compound, space group, method, wavelength (dip in reflectance) [nm], reflectance (dip in reflectance) [%]
Sc2ZrRu2, "Cmmm, orthorhombic", r²SCAN, 450, 44
ScZrRu, Ima2, r²SCAN, 570, 52
MgNi4P2, "P42/mnm, tetragonal", r²SCAN, 430, 40
SrLaMn2O6, I-42m, r2SCAN+U, 480, 7
AgAuSn2Se4, "Fmm2, orthorhombic", r2SCAN+rVV10, 470, 29
Cr3AlC, Pm-3m, r²SCAN, 570, 46
Sr2Ca2Zn3Si5, "P-6m2, hexagonal", r²SCAN, 420, 40
SrCa4Mg5, P4/mmm, r²SCAN, 400, 54
Zr2AsSe6, C2/m, r2SCAN+rVV10, 580, 32
Ca2NiCuP2, "P-6m2, hexagonal", r²SCAN, 720, 32
ThSiH, "Cmcm, orthorhombic", r²SCAN, 440, 42
SmPdHg, P-62m, r²SCAN, 460, 44
V3Ru, Cmcm, r²SCAN, 480, 57
Ba2Sn2Sb2As, "C2/m, monoclinic", r2SCAN+rVV10, 620, 39
Ba3Sb2O7, "I4/mmm, tetragonal", r²SCAN, 650, 0.0
CaLaCuGe, "F-43m, cubic", r²SCAN, 630, 43
CaHf3N4, P63/mmc, r²SCAN, 440, 10
Ta2VAu2, "I4/mmm, tetragonal", r²SCAN, 610, 50
MoCr4Ru, F-43m, r²SCAN, 430, 57
Mg2Ni3In3, P63/mcm, r²SCAN, 530, 53
TiRuRh2, "P4/mmm, tetragonal", r²SCAN, 660, 63
BaCu4Si2, Cmmm, r²SCAN, 670, 47
VMnFe2, "P4/mmm, tetragonal", r²SCAN, 670, 55
YPtCu4, "F-43m, cubic", r²SCAN, 540, 41
Sc5CoAl4, "P4/mmm, tetragonal", r²SCAN, 420, 51
SrPtN, "P42/mmc, tetragonal", r²SCAN, 400, 19
Ca2IrPd3Sb4, "P-4m2, tetragonal", r²SCAN, 500, 33
Hf3PdAu2Al3, "P-62m, hexagonal", r²SCAN, 480, 48
LaPt2Cu, R-3m, r²SCAN, 720, 45
NaTcRhP2, I-4m2, r²SCAN, 740, 41
Ti4Fe3Co, "Pmmm, orthorhombic", r²SCAN, 510, 51
Ba2Cu4SnSb3, "P-4m2, tetragonal", r²SCAN, 650, 36